{"compound": "4H-CSi", "system": "(B_Si–O_C) defect complex, 4H polytype, charge 0, spin 1/2, on the hexagonal site of C and the quasi-cubic site of Si, about Cs symmetry, nucleus: C with 4 Si at 1.88 to 1.92 Å, 4.41 Å from the atom with the most spin", "method": "HSE", "isotropic HFCC for ¹³C [MHz]": 29.0, "anisotropic ¹³C HFC A_aniso (A∥ = A_iso + 2A_aniso) [MHz]": 1.21, "atomic spin population (Voronoi partitioning) [electrons]": 0.016, "integrated s spin density inside the atomic PAW sphere [electrons]": 0.004, "net p-electron spin within the atom's projector augmented-wave sphere [electrons]": 0.007}
{"compound": "gas-phase dissociative ionization e⁻ + Ti(NH2)2(NMe2)2 → Ti(NH2)2(NMe2) + NMe2⁺ + 2 e⁻", "method": "r²SCAN-D4//ωB97X-D3(BJ)", "remark": "not checked against measurements; a ground state's spin is unsure; the ion is taken intact, though it has a lower isomer", "thermochemical threshold Eth(0 K) [eV]": 11.82}
{"compound": "bare Ru(0001) versus amorphous SiO2 with 4.1 OH per nm²", "system": "initial uptake of TiI4 with no inhibitor, precursor at 10 Pa", "method": "transition-state theory on optB88-vdW//r²SCAN+rVV10 (no better than guessing on published processes)", "remark": "r2SCAN+rVV10 missed its lab check on sticking probabilities; first steps on ideal surfaces, not a film's selectivity; one patch of a glass that a learned potential made; the slab has a lower form; this approach missed its lab check on selectivity; uptake on Ru(0001) may be too high; uptake on SiO2 may be too low", "log10 uptake rate on Ru(0001) minus log10 uptake rate on SiO2 at 250 °C": 1.1, "log10 uptake rate on Ru(0001) minus log10 uptake rate on SiO2 at 400 °C": 2.1, "log10 uptake rate on Ru(0001) minus log10 uptake rate on SiO2 at 550 °C": 2.7}
{"compound": "tetragonal LuOs2Si2", "space_group": "I4/mmm", "system": "crystal structure from r2SCAN", "method": "PBEsol + Boltzmann transport with a constant relaxation time", "remark": "the same calculation in r2SCAN missed its lab check on Hall coefficients for a constant mean free path", "ordinary Hall effect (OHE) coefficient in a weak a-axis magnetic field at 295 K (negative for electrons) [×10⁻¹⁰ m³/C]": 1.56, "ordinary weak-field Hall coefficient at 295 K with the field along the c axis (negative for electron-like carriers) [×10⁻¹⁰ m³/C]": 3.38, "ordinary Hall effect (OHE) coefficient averaged over orientations at 295 K (weak field, negative for electrons) [×10⁻¹⁰ m³/C]": 2.17}